Simulation summary

At the SevenNet-0 (machine-learned potential) level, Sc3InN4 [Cmmm] shows an energy difference ΔE with respect to the C2/m arrangement having 42% dissimilar-atom pairs of 5.381 meV/atom.
At the rigid-ion Morse (force field) level, Mg3ZnO4 [C2/m] (ordered C2/m structure with 46% unlike-atom pairs) shows an energy difference ΔE with respect to the C2/m arrangement having 42% dissimilar-atom pairs of 0.555 meV/atom.
At the PW91 level, Ta3WC4 [P2/m] (remark: doubtful: it includes the strain energy of another functional's geometry) shows an energy difference ΔE with respect to the C2/m arrangement having 42% dissimilar-atom pairs of 1.338 meV/atom.
According to MS2, Y3InN4 [Cmmm] (remark: doubtful: it includes the strain energy of another functional's geometry) has an energy difference ΔE with respect to the C2/m arrangement having 42% dissimilar-atom pairs of 1.478 meV/atom.